DFT results

amorphous InGaZnO4 of low density (5.24 g/cm³), Ga atom (bonded to 4 O; 2.75 Å from the defect) at interstitial H (charge -1; as H on metal; nearest metals Zn at 1.8 Å, In at 1.9 Å, Zn at 2.7 Å, Ga at 2.7 Å and In at 2.8 Å) by r²SCAN (remark: not checked against measurements; a learned potential made the glass; usually not the lowest form at this charge; includes a lasting rearrangement of the glass; without the cell's charged background, about 0.2 eV higher per unit of positive charge; with the core hole its sign may differ) → Ga 1s binding energy shift without final-state effects, relative to the Ga average in the defect-free film 0.23 eV, Ga 1s binding energy shift in the initial-state approximation, relative to the same atom without the defect -0.04 eV